r²SCAN+rVV10 + SOC run on Ga-site Zn in free-standing GaSe single layer (remark: such values missed their lab check) finished: transition level above valence band (+1/0) = 0.02 eV, transition level below conduction band (+1/0) = 2.55 eV, transition level relative to the vacuum level (+1/0) = -6.04 eV, transition level above valence band (0/-1) = 0.83 eV, transition level below conduction band (0/-1) = 1.74 eV, transition level relative to the vacuum level (0/-1) = -5.23 eV
r²SCAN with HSE06 band edges + a polaron self-interaction correction run on rutile TiO2 [P42/mnm], Sb on Ti's site (remark: the host's gap is unsure; this method missed its lab check) finished: transition level above valence band (+1/0) = 3.17 eV, transition level below conduction band (+1/0) = 0.21 eV